Computed values

| Crystal | Case | Theory | Remark | O 1s chemical shift due to initial-state effects, relative to the same atom in the defect-free system [eV] | Contribution of final-state screening to the oxygen 1s XPS shift compared with the same atom without the defect [eV] |
|---|---|---|---|---|---|
| all-amorphous ZrO2-on-Al2O3 stack | O atom (bonded to 3 Zr at 2.04 to 2.21 Å; 2.0 Å from the defect's centre; 1.0 Å into the amorphous ZrO2 from the interface) at an O vacancy (charge +1; spin moment 1 μB; 1.8 Å into the amorphous ZrO2 from the interface) in a stack | PBEsol ΔSCF on HSE06 geometries | atoms' shifts narrowly missed their lab check; one small model of the interface | 0.47 | -0.04 |